When CoFe<sub>3</sub>Hf<sub>2</sub> (P6<sub>3</sub>/mmc, #194) is calculated with revTPSS, the magnetic moment is 0.96 μB per atom.
We ran r2SCAN+rVV10 on NaLiC<sub>2</sub>O<sub>4</sub>·8H<sub>2</sub>O (P-1, #2) and found that its magnetic moment is 0.00 μB per atom.
We ran DFT-r2SCAN on Nb<sub>3</sub>Hf<sub>2</sub>S<sub>2</sub> (I4/mmm, #139) and found that its magnetic moment is 0.00 μB per atom.
We ran DFT-r2SCAN on ThAcPO<sub>2</sub> (P3m1, #156) and found that its magnetic moment is 0.00 μB per atom.
We ran DFT-r2SCAN on CaCuNiTe3 (P4/nmm) and found that its magnetic moment is 0.00 μB per atom.
We ran DFT-r2SCAN on Fe<sub>2</sub>CuTlSe<sub>2</sub>S<sub>2</sub> (C2/m, #12) and found that its magnetic moment is 0.00 μB per atom.
When Ta<sub>3</sub>GaN<sub>6</sub> (P-1, #2) is calculated with DFT-r2SCAN, the magnetic moment is 0.00 μB per atom.
When Pd<sub>2</sub>SrGe<sub>4</sub> (C2/m, #12) is calculated with DFT-r2SCAN, the magnetic moment is 0.00 μB per atom.